Computed values

We ran optB86b-vdW on a bilayer of H-WSeTe (Se-W-Te from the bottom) on H-WSeTe (Te-W-Se from the bottom) sliding from AbA BcB to AbA CaC stacking (sites lettered from the bottom, anions in capitals) (remark: not checked against measurements; sensitive to the choice of valence shells) and found that its interlayer binding energy is 25.08 meV/Å², its sliding barrier is 18.94 meV per unit cell, its sliding barrier per area is 1.880 meV/Å² and its peak interlayer shear stress is 484 MPa. When a 5-layer InSe slab in the AbbA/CaaC/AbbA/CaaC/AbbA stacking order (sites lettered from the bottom, anions in capitals) is calculated with rev-vdW-DF2 (remark: not checked against measurements; sensitive to the choice of valence shells), the interlayer binding energy (per interface) is 15.86 meV/Å². We ran optB86b-vdW on a 5-layer stack of WS2 in AbA BcB AbA BcB AbA stacking (sites lettered from the bottom, anions in capitals) (remark: not checked against measurements; this method probably binds layers somewhat too strongly) and found that its interlayer binding energy (per interface) is 25.10 meV/Å². When a SnS$_{2}$-supported ZrSSe layer (S-Zr-Se bottom to top) under the AbC AcB → AbC BaC sliding transition (sites lettered from the bottom, anions in capitals, strained to a common lattice) is calculated with rev-vdW-DF2 (remark: not checked against measurements; sensitive to the choice of valence shells), the interlayer binding energy (in AbC BaC stacking) is 18.10 meV/Å², the sliding barrier (out of AbC BaC stacking) is 23.48 meV per unit cell, the sliding barrier per area (out of AbC BaC stacking) is 1.986 meV/Å², the sliding barrier (out of AbC AcB stacking) is 7.65 meV per unit cell and the peak interlayer shear stress (out of AbC BaC stacking) is 409 MPa. We ran optB86b-vdW on bilayer MoSSe along the AbA BcB → AbA CaC sliding path (bottom layer Se-Mo-S, top layer S-Mo-Se, read upward) (at -2% biaxial strain, sites lettered from the bottom, anions in capitals) (remark: not checked against measurements; sensitive to the choice of valence shells) and found that its interlayer binding energy is 25.46 meV/Å², its sliding barrier is 15.60 meV per unit cell, its sliding barrier per area is 1.803 meV/Å² and its peak interlayer shear stress is 500 MPa. We ran optB86b-vdW on a single WS$_{2}$ layer in the AcA position atop an AbA BaB-stacked MoS$_{2}$ homobilayer (sites lettered from the bottom, anions in capitals, strained to a common lattice) (remark: not checked against measurements; this method probably binds layers somewhat too strongly) and found that its interlayer binding energy (per interface) is 25.18 meV/Å². When a PtSe$_{2}$-supported SnSSe layer (S-Sn-Se bottom to top) under the AbC AcB → AbC BaC sliding transition (sites lettered from the bottom, anions in capitals, strained to a common lattice) is calculated with DFT-LDA (remark: not checked against measurements; rough, as the gap is nearly or fully closed; the LDA lacks long-range dispersion), the interlayer binding energy (in AbC BaC stacking) is 13.04 meV/Å². When a 4-layer stack of GaS in AbbA BccB CbbC BccB stacking (sites lettered from the bottom, anions in capitals) is calculated with optB86b-vdW (remark: not checked against measurements; this method probably binds layers somewhat too strongly), the interlayer binding energy (per interface) is 19.19 meV/Å².